DFT results

At the DFT (PBEsol) level, a (100)-oriented surface of stannite copper cadmium germanium selenide (11.5 Å film) shows an E$_{vac}$ − E$_{CBM}$ of 4.88 eV.
At the DFT (PBEsol) level, a (10$\bar{1}$1)-oriented surface of tungsten dinitride (WN$_{2}$) (P6$_{4}$22) (11.9 Å film) shows an E$_{vac}$ − E$_{CBM}$ of 4.94 eV.
According to HSE06@PBE, the (010) surface of Al2PN (Cm) (5.2 Å film) has an E$_{vac}$ − E$_{CBM}$ of 3.45 eV.
According to hybrid DFT (HSE06), a (010)-oriented surface of ordered In$_{0.4}$Al$_{0.6}$As (Cm) (4.1 Å film) has an E$_{vac}$ − E$_{CBM}$ of 3.42 eV.